Simulation summary

According to DFT-r2SCAN, tetragonal Cu1 Zn1 Zr4 (No. 97) has an absorption of a small sphere in water (400 to 700 nm) of 17 μm²/μm³ and an absorption of a small sphere in water (700 to 1350 nm) of 3.7 μm²/μm³.
At the DFT-r2SCAN level, orthorhombic Be4 Ca2 Pt5 (No. 69) shows an absorption of a small sphere in water (400 to 700 nm) of 20 μm²/μm³ and an absorption of a small sphere in water (700 to 1350 nm) of 3.5 μm²/μm³.
At the DFT-r2SCAN level, orthorhombic Ag2 Au9 Ca3 (No. 71) shows an absorption of a small sphere in water (400 to 700 nm) of 30 μm²/μm³ and an absorption of a small sphere in water (700 to 1350 nm) of 4.1 μm²/μm³.
According to DFT-r2SCAN, monoclinic Ge2 Nb2 Ni1 (No. 12) has an absorption of a small sphere in water (400 to 700 nm) of 12 μm²/μm³ and an absorption of a small sphere in water (700 to 1350 nm) of 4.5 μm²/μm³.
At the DFT-r2SCAN level, hexagonal Rh5 Y1 (No. 191) shows an absorption of a small sphere in water (400 to 700 nm) of 12 μm²/μm³ and an absorption of a small sphere in water (700 to 1350 nm) of 3.1 μm²/μm³.
At the DFT-r2SCAN level, tetragonal C1 N1 Ta2 (No. 123) shows an absorption of a small sphere in water (400 to 700 nm) of 28 μm²/μm³ and an absorption of a small sphere in water (700 to 1350 nm) of 1.4 μm²/μm³.
According to DFT-r2SCAN, BaAuAlGe2 (I4mm) has an absorption of a small sphere in water (400 to 700 nm) of 19 μm²/μm³ and an absorption of a small sphere in water (700 to 1350 nm) of 5.5 μm²/μm³.
At the DFT-r2SCAN level, orthorhombic Ba2 Ga3 Pt1 (No. 69) shows an absorption of a small sphere in water (400 to 700 nm) of 29 μm²/μm³ and an absorption of a small sphere in water (700 to 1350 nm) of 5.4 μm²/μm³.
According to DFT-r2SCAN, monoclinic Ag2 Au8 Mg1 (No. 12) has an absorption of a small sphere in water (400 to 700 nm) of 33 μm²/μm³ and an absorption of a small sphere in water (700 to 1350 nm) of 1.3 μm²/μm³.
According to DFT-r2SCAN, orthorhombic Ca1 Ga1 Mg1 (No. 59) has an absorption of a small sphere in water (400 to 700 nm) of 22 μm²/μm³ and an absorption of a small sphere in water (700 to 1350 nm) of 4.7 μm²/μm³.
At the DFT-r2SCAN level, orthorhombic Pt1 Rh1 V1 W1 (No. 47) shows an absorption of a small sphere in water (400 to 700 nm) of 9.1 μm²/μm³ and an absorption of a small sphere in water (700 to 1350 nm) of 3.5 μm²/μm³.
According to DFT-r2SCAN, trigonal Ag2 Al2 Ga4 Mg3 (No. 164) has an absorption of a small sphere in water (400 to 700 nm) of 8.5 μm²/μm³ and an absorption of a small sphere in water (700 to 1350 nm) of 3.7 μm²/μm³.
According to DFT-r2SCAN, orthorhombic ordered Ta₀.₁₈₇₅Nb₀.₈₁₂₅ (No. 38) has an absorption of a small sphere in water (400 to 700 nm) of 14 μm²/μm³ and an absorption of a small sphere in water (700 to 1350 nm) of 4.5 μm²/μm³.
According to DFT-r2SCAN, Hf2CuP (P21/m) has an absorption of a small sphere in water (400 to 700 nm) of 14 μm²/μm³ and an absorption of a small sphere in water (700 to 1350 nm) of 7.7 μm²/μm³.
At the DFT-r2SCAN level, Mg4CuAg2 (R-3m) shows an absorption of a small sphere in water (400 to 700 nm) of 16 μm²/μm³ and an absorption of a small sphere in water (700 to 1350 nm) of 2.2 μm²/μm³.
According to DFT-r2SCAN, monoclinic Al1 La2 Sn2 (No. 12) has an absorption of a small sphere in water (400 to 700 nm) of 14 μm²/μm³ and an absorption of a small sphere in water (700 to 1350 nm) of 5.2 μm²/μm³.
According to DFT-r2SCAN, trigonal Mo1 Nb4 Ti1 (No. 164) has an absorption of a small sphere in water (400 to 700 nm) of 13 μm²/μm³ and an absorption of a small sphere in water (700 to 1350 nm) of 3.9 μm²/μm³.
According to DFT-r2SCAN, Au5GaSb (P4/mmm) has an absorption of a small sphere in water (400 to 700 nm) of 19 μm²/μm³ and an absorption of a small sphere in water (700 to 1350 nm) of 2.3 μm²/μm³.
According to DFT-r2SCAN, orthorhombic Na2 Tl1 (No. 20) has an absorption of a small sphere in water (400 to 700 nm) of 20 μm²/μm³ and an absorption of a small sphere in water (700 to 1350 nm) of 4.6 μm²/μm³.
According to DFT-r2SCAN, orthorhombic Mo6 Nb2 V1 W3 (No. 71) has an absorption of a small sphere in water (400 to 700 nm) of 10 μm²/μm³ and an absorption of a small sphere in water (700 to 1350 nm) of 3.8 μm²/μm³.
At the DFT-r2SCAN level, orthorhombic Ga1 La1 Zn2 (No. 38) shows an absorption of a small sphere in water (400 to 700 nm) of 12 μm²/μm³ and an absorption of a small sphere in water (700 to 1350 nm) of 3.7 μm²/μm³.
According to DFT-r2SCAN, hexagonal In3 La3 Pt2 Rh1 (No. 189) has an absorption of a small sphere in water (400 to 700 nm) of 18 μm²/μm³ and an absorption of a small sphere in water (700 to 1350 nm) of 6.8 μm²/μm³.
According to DFT-r2SCAN, YMg2Si2 (P4/mmm) has an absorption of a small sphere in water (400 to 700 nm) of 13 μm²/μm³ and an absorption of a small sphere in water (700 to 1350 nm) of 7.3 μm²/μm³.
According to DFT-r2SCAN, tetragonal B1 Ca1 Pd2 Pt1 (No. 99) has an absorption of a small sphere in water (400 to 700 nm) of 16 μm²/μm³ and an absorption of a small sphere in water (700 to 1350 nm) of 5.4 μm²/μm³.